Calculated properties

tetragonal AuMoTi<sub>2</sub> (P4/mmm, No. 123) / DFT-r2SCAN / calculated electronic band gap: 0.00 eV
Sr2NCl (R-3m) / DFT-HSE06 / calculated electronic band gap: 2.92 eV